HSE06 hybrid DFT run on tetragonal ZnMgGeS4 (space group I-4), +1.2% uniaxial strain along [110] finished: computed band gap = 3.5 eV
DFT (PBEsol) run on hexagonal Rh (space group P6_3/mmc), +1% biaxial strain in the (0001) plane finished: resistivity times mean free path, ρλ (in the basal plane) = 4.286 10⁻¹⁶ Ω m², resistivity times mean free path, ρλ (along c) = 3.556 10⁻¹⁶ Ω m², energy relative to the unstrained cell = 5.092 meV/atom, mean in-plane stress, positive in tension = 5.580 GPa
evGW0@PBEsol run on orthorhombic BiF3 (space group Cmcm) finished: computed smallest direct gap = 7.262 eV
DFT (PBEsol) run on monoclinic ordered PbS0.6Te0.4 (space group C2/m) finished: transverse speed of sound in a polycrystal = 1.877 km/s, elastic Debye temperature = 203.3 K
MACE-MPA-0 (machine-learned potential) run on orthorhombic ordered Ba0.25Sr0.5Ca0.25O (space group Cmmm) finished: volume = 18 Å³ per atom
PET-MAD-S 1.6 (machine-learned potential) run on tetragonal CaKSb (space group P4/nmm) finished: formation energy = -1.0 eV per atom
PET-OMat-S (machine-learned potential) run on tetragonal ordered LiNaSe0.5Te0.5 (space group P4mm) finished: lowest optical phonon at the zone centre (negative if imaginary) = -149.2 cm⁻¹
PET-OMat-S (machine-learned potential) run on trigonal ordered Cd0.75Zn0.25Te (space group P3m1) finished: formation energy = -0.5 eV per atom
r²SCAN+rVV10 run on trigonal Cr2HfSiC4 (space group P3m1) finished: formation energy = 0.2 eV per atom
r2SCAN meta-GGA run on orthorhombic HfSc2Se4 (space group Cmmm) finished: density of states within about 0.2 eV of the Fermi level = 0.476 states/eV per atom
DFT (PBEsol) run on Ca3Se2Te (space group P-3m1) (remark: without LO-TO splitting) finished: highest zone-center phonon = 245 cm⁻¹
HSE06+BSE run on tetragonal Nb2PbBaN2O4 (space group I4mm) finished: binding energy of the lowest direct exciton = 0.300 eV, refractive index at 589 nm with excitons = 2.601